HSE03 gives NbMoWSe6 (Cm) (remark: doubtful: it includes the strain energy of another functional's geometry) an energy of mixing from NbMo2Se6 and NbW2Se6 in the Cm structure of -1.301 meV/atom.